β-ZrF4 (100) facet, reaction Zr(hfac)* + 3 F* → Zr vacancy + ZrF3(hfac)(g) at a top Zr atom (originally bonded to 6 F), periodic surface cell, 1.54 nm² in area by rev-vdW-DF2//r²SCAN+rVV10 (remark: not checked against measurements) -> desorption energy of the etch product 2.99 eV